First-principles data

* gas-phase dissociation SiF2(NMe2) → SiF2 + NMe2: r²SCAN-D4//ωB97X-D3(BJ) (remark: not checked against measurements) bond dissociation energy at 0 K 2.17 eV
* polar orthorhombic (Pca21) ZrO2 with Ce on 6.25% of the cation sites, clamped to the polar phase's (111) plane at +2% biaxial strain, in its own lowest orientation, one quasi-random Zr30Ce2O64 cell: r²SCAN+rVV10 (remark: not checked against measurements) shortest pseudocubic lattice parameter 5.132 Å, middle pseudocubic lattice parameter 5.144 Å, long-axis lattice parameter of the pseudocubic cell 5.335 Å
* surface step CHC(O)CHC(C)O* + O* → CC(O)CHC(C)O* + OH* on the (211) face of rhodium: harmonic transition-state theory on optB88-vdW//rev-vdW-DF2 (remark: the same calculation in rev-vdW-DF2 missed its lab check on barriers) log10 of the forward rate constant in site⁻¹ s⁻¹ at 200 °C and unit coverages 0.2, log10 of the forward rate constant in site⁻¹ s⁻¹ at 300 °C and unit coverages 2.4, log10 of the forward rate constant in site⁻¹ s⁻¹ at 400 °C and unit coverages 3.9, log10 of the site-normalized backward rate constant in s⁻¹ at unit coverages, 300 °C -2.9
* dication [Al(NCS)(H₂O)₅]²⁺ in water, octahedral, singlet, ligand bound by 1 N; ligand, in any protonation state: thiocyanate: ωB97M-V/SMD//B3LYP-D4 with 12 explicit outer waters intrinsic atomic orbital charge summed over the explicit outer waters 0.82 e
* a-InZnO (In:Zn = 2:1), In atom (neighbours O at 2.08, 2.08, 2.12, 2.14 and 2.18 Å; nearest metal Zn at 3.09 Å; 4.63 Å from the defect) at an O vacancy (charge +1; the missing O was bonded to 3 In; nearest metals In at 2.0 Å, In at 2.1 Å, In at 2.9 Å, In at 3.2 Å and In at 3.7 Å): LAK on r²SCAN geometries (remark: a learned potential made the glass; it may ionize in a larger cell; this form is never the stable one in HSE06) integrated s spin density within the atom's PAW sphere 0.004 electrons, atomic p spin population (PAW sphere) 0.001 electrons, d component of the site-projected spin magnetisation (PAW sphere) 0.000 electrons
* ordered Hf₀.₅Zr₀.₅O₂ [Pc], (Ta_Hf + Hᵢ) complex, polar orthorhombic phase, Hf and Zr in alternate (001) planes, charge -2, C1 symmetry, local vibrational mode: the 2nd highest of 3: r2SCAN harmonic frequency shift on replacing the defect's hydrogen with deuterium -371.4 1/cm, ratio of harmonic wavenumbers before and after replacing the H atom in the defect with deuterium 1.381
* missing O atom near the interface of amorphous HfO₂ with amorphous InGa₃Zn₂O₈, site in the amorphous HfO₂ film, 2.0 Å off interface 2, CN = 3 (Hf), electron chemical potential at the a-InGa₃Zn₂O₈ VBM, with respect to O₂ molecules: HSE06 (remark: one site in one model; a charge may be bound only by the small cell; not checked against measurements) E_f (q = 0) 6.25 eV
* gas-phase protolysis MoO2Br2 + (CH3)2NNH2 → MoO2(CH3N(CH3)NH)Br + HBr: transition-state theory with Eckart tunneling on ωB97M-V//ωB97X-D3(BJ) (remark: this method missed its lab check on rates) log₁₀ reaction probability per collision (100 °C, high-pressure limit) -8.0, log₁₀ reaction probability per collision (200 °C, high-pressure limit) -7.7, log₁₀ reaction probability per collision (300 °C, high-pressure limit) -7.5, log₁₀ reaction probability per collision (400 °C, high-pressure limit) -7.4
* the gas-phase dissociative ionization e⁻ + HfCl(OMe) → Hf(OMe)⁺ + Cl + 2 e⁻: r²SCAN-D4//ωB97X-D3(BJ) (remark: not checked against measurements; the spin-orbit correction may lower a closed shell slightly too much) thermochemical onset at 0 K 11.37 eV
* amorphous HfO₂ surface with an OH density of 6.7 nm⁻², (cyclopentadienyl)tris(dimethylamido)hafnium adsorbed on a full inhibitor layer of iodoethane (bound by EtI → C2H5* + I*; 1.7 per nm²), in-plane cell area 1.19 nm², pressure of the gas 10 Pa: transition-state theory on ωB97M-V//r²SCAN+rVV10 (remark: not checked against measurements; one patch of a glass that a learned potential made; with estimated vibrations) log10 of the equilibrium site occupancy (fraction of sites) by the intact molecule at 250 °C, neglecting reactions -5.3
* atomic N adsorbed on amorphous SiO2 with 4.1 Si-CH3 per nm², 0.69/nm² coverage: r²SCAN+rVV10 (remark: one small patch, and a learned potential made the glass; at best metastable, as a reacted form is lower in r2SCAN+rVV10; a bond of the surface opens) shortest N-Si bond length between adsorbate and surface 1.80 Å, shortest N-O bond length between adsorbate and surface 1.39 Å
* short-circuited VN(111)/ZrO₂(111)/VN(111) capacitor with a ferroelectric Pca2_1 film and V-terminated electrodes, tFE = 6 cation layers, B1-VN strained to the FE lattice, abrupt monodomain model, P vs. cubic fluorite: PBEsol on r²SCAN+rVV10 geometries (remark: the same calculation in r2SCAN+rVV10 missed its lab check; the electrode is strained by up to 6.5%; an electrode reconstructed; includes any change in the interface's bonding) ΔΦB for electrons (P away from electrode − P toward electrode) -0.26 eV
* amorphous oxide with a metal composition of In:Ga:Zn = 2:1:1, O atom (bonded to 1 In and 2 Ga; 3.36 Å from the defect) at an O vacancy holding one H (charge -1; as H on metal; the missing O was bonded to 1 In and 2 Ga; nearest metals Ga at 1.8 Å, In at 2.1 Å, Ga at 2.7 Å, In at 3.2 Å and Zn at 3.3 Å): r2SCAN (remark: such values missed their lab check; a learned potential made the glass; it may ionize in a larger cell; metals trap two of the electrons, and in HSE06 such forms are almost never as stable as charge +1; includes a lasting rearrangement of the glass) ¹⁷O quadrupole coupling constant (C_Q) 4.90 MHz, quadrupolar asymmetry 0.26
* InCl₂(OH)⁻(g) → InCl₂(g) + OH⁻(g): ωB97M-V//ωB97X-D3(BJ) (remark: not checked against measurements) dissociation energy D_0 3.86 eV
* amorphous In-Zn oxide (In:Zn = 1:3), O atom (neighbours Zn at 1.97 Å (which has 4 O), Zn at 1.99 Å (4 O), Zn at 2.00 Å (4 O), Zn at 2.06 Å (4 O); 2.39 Å from the defect) at interstitial H (charge 0; as H on metal; nearest metals Zn at 1.7 Å, Zn at 2.0 Å, Zn at 2.0 Å, Zn at 2.7 Å and Zn at 3.1 Å): LAK on r²SCAN geometries (remark: a learned potential made the glass; the structure isn't a minimum in HSE06; this form is never the stable one in HSE06) ¹⁷O isotropic hfcc -42.3 MHz, principal ¹⁷O HFCC (smallest in magnitude) -28.3 MHz, principal ¹⁷O HFCC (middle in magnitude) -28.7 MHz, largest-magnitude principal value of the ¹⁷O hyperfine tensor -69.8 MHz
* 2H-WSe₂, point defect B_Se: r²SCAN+rVV10 boron Bader net charge at a total defect charge of 0 -0.48 e, boron Bader net charge at a total defect charge of -1 -0.48 e
* bare Ru(0001), adsorbed product of the step NH3 → NH2* + H* (NH3 dissociates at a bond to H), coverage 0.99 per nm²: r²SCAN on r²SCAN+rVV10 geometries (remark: the product may have lower forms) Φ_(surface+adsorbate) 4.60 eV
* gas-phase dissociative ionization e⁻ + InH2(OMe) → InH2 + OCH3⁺ (rearranged) + 2 e⁻: CCSD(T)//ωB97X-D3(BJ) (remark: not checked against measurements) thermochemical onset at 0 K 10.57 eV
* amorphous In-Ga-Zn oxide (In:Ga:Zn = 1:1:4), O atom (bonded to 1 In, 1 Ga and 1 Zn; 2.57 Å from the defect) at interstitial H (charge -1; as H on metal; nearest metals Ga at 1.6 Å, In at 2.2 Å, Zn at 2.5 Å, In at 3.4 Å and Ga at 3.5 Å): r2SCAN (remark: such values missed their lab check; a learned potential made the glass; usually not the lowest form at this charge; includes a lasting rearrangement of the glass) ¹⁷O quadrupole coupling constant (C_Q) 5.27 MHz, quadrupolar asymmetry 0.30
* gaseous GaMe(tBu), name: (tert-butyl)(methyl)gallium: ωB97M-V without VV10//ωB97X-D3(BJ) (remark: not checked against measurements) mean static electronic polarisability 15.8 Å^3
* bare (101) surface of anatase TiO₂, ordered monolayer of the phosphonic acid C10H6F17O3P (R-PO(OH)2 → RPO3H* + H*, R = 1H,1H,2H,2H-perfluorodecyl, H* on a surface anion), 3.45 molecules per square nanometre, with 2 in the computational cell: rev-vdW-DF2 (remark: not checked against measurements) ΔE_rxn per molecule (vs uncoated surface + gas, negative if favourable) -2.79 eV, monolayer formation energy per unit area from the uncoated surface and the gas (negative if favourable) -9.6 eV/nm²
* isolated neutral Fe–Nb atom pair, lowest state found, impact parameter b = 0, vs. Ecm: scalar-relativistic ωB97M-V (remark: not checked against measurements) apsis of the collision at 1 eV 1.611 Å, apsis of the collision at 3 eV 1.516 Å, apsis of the collision at 10 eV 1.371 Å, apsis of the collision at 30 eV 1.203 Å, apsis of the collision at 100 eV 0.989 Å, apsis of the collision at 300 eV 0.793 Å
* bare wurtzite ZnO(10-10), etch step PF3(g) → F (on 2 Zn) + PF2 (on 1 O and 1 Zn) (PF3 breaking its P-F bond), 1.34 nm² cell: r²SCAN+rVV10 (remark: not checked against measurements) energy of reaction (infinitely separated reactants to product) -1.61 eV
* one extra K atom in organosilicate glass (SiCOH) with a 1:1 methyl:Si ratio, q = +1 e, averaged over the simulation cells: HSE06 on r²SCAN geometries (remark: not checked against measurements; the glass is a bond-switching model) migration barrier over 10 Å from the lowest-energy site 0.56 eV